Computed values

- pristine W(110), reaction Mo(C6H6)2 → C12H11Mo* + H* (by C-H scission) at a full inhibitor layer of aniline (bound by aniline → C6H6N* + ½ H2; 2.7 per nm²), less one molecule per cell,, simulation cell cross-section 1.48 nm²: rev-vdW-DF2//r2SCAN+rVV10 (remark: not checked against measurements; a spectator ligand has slipped on or left its metal; a structure isn't fully relaxed; other bonds change too) reaction energy (from the separated reactants to the adsorbed products) -2.32 eV
- HfO<sub>2</sub>(-111) (monoclinic, chlorinated, terminal Cl 2.3/nm², bridging Cl 6.9/nm²), reaction Cl* + MoO2Cl2 → MoO2Cl3* (bound by one of its O in the place of that Cl), simulation cell cross-section 1.31 nm²: HSE06-D3(BJ)//r2SCAN+rVV10 (remark: not checked against measurements; includes the strain of a crowded layer) reaction energy (from the separated reactants to the adsorbed products) -0.60 eV